## cubic diamond (C), silicon-sulfur pair (Si_C–S_C), charge -1, spin 1/2, about Cs symmetry, nucleus: C with 4 C at 1.53 to 1.59 Å, 4.55 Å from the atom with the most spin
PBEsol on HSE06 geometries results
isotropic ¹³C hyperfine coupling constant: 59.4 MHz
¹³C anisotropic hyperfine parameter b (A∥ = a + 2b): -0.23 MHz
Voronoi atomic spin population ρ: 0.017 electrons

## 3C-SiC, substitutional rhodium on the silicon site, 3C polytype, charge -1, spin 1, about Cs symmetry, nucleus: C with 3 Si at 1.84 to 1.87 Å and 1 Rh at 2.02 Å, 2.02 Å from the atom with the most spin, mean of 2 alike
r²SCAN on HSE06 geometries results
remark: the ground state is unsure; in a test radical the isotropic part was over 25% off the all-electron value
isotropic ¹³C hyperfine coupling constant: 4.32 MHz
¹³C anisotropic hyperfine parameter b (A∥ = a + 2b): 4.49 MHz